Calculations on ScInN₂ (R3̄m, #166) ((0001) biaxial strain, ε∥ = +2%, ε⊥ = 0) with PBEsol yield a strain energy of 13.91 meV per atom and an average of the two in-plane principal stresses (tension taken as positive) of 8.999 GPa.
Calculations on Hf₃CrN₄ (Pm3̄m, #221) with PBE yield a bulk modulus of 252 GPa.